amorphous InGaZnO4 of low density (5.24 g/cm³), O atom (bonded to 2 Ga and 1 Zn; 3.61 Å from the defect) at an O vacancy (charge +2; the missing O was bonded to 1 In, 2 Ga and 1 Zn; nearest metals Ga at 1.9 Å, Ga at 2.0 Å, Zn at 2.1 Å, In at 2.5 Å and Zn at 3.7 Å) / LAK on r2SCAN geometries (remark: such values missed their lab check; a learned potential made the glass; includes a lasting rearrangement of the glass) / C_Q (e²qQ/h) of ¹⁷O 3.74 MHz